Simulation summary

MACE-MPA-0 (machine-learned potential) gives neutral vanadium on the tungsten site in W2VSnS8 [Imm2] (24-atom host supercell, chemical potentials taken from the elemental phases) (remark: doubtful: it includes the strain energy of another functional's geometry) a ΔEf of -0.17 eV.
DFT (r2SCAN) predicts that a neutral missing tin atom (v_Sn) in Au2Cu2Sn [P4/mbm] (30-atom host supercell, chemical potentials taken from the elemental phases) (remark: doubtful) has a ΔEf of 0.78 eV.